Computed values

compound & case & functional & remark & ¹¹⁵In quadrupolar coupling constant C_Q [MHz] & quadrupole asymmetry parameter η \\
\hline
amorphous phase of In-Ga-Zn-O with 3:1:2 cation stoichiometry & In atom (bonded to 6 O; to 5 O without the defect; 2.66 Å from the defect) at interstitial H (charge -1; as a hydroxyl; nearest metals Zn at 2.2 Å, In at 2.4 Å, In at 2.6 Å, In at 2.7 Å and Ga at 3.0 Å) & r2SCAN meta-GGA & such values missed their lab check, which had only other elements; a learned potential made the glass; metals trap two of the electrons, and in HSE06 such forms are almost never as stable as charge +1 & 163 & 0.15 \\